Simulation summary

| Compound | Space group | Functional | Computed band gap [eV] |
|---|---|---|---|
| CsCuSe | Cmcm | DFT-r2SCAN | 1.93 |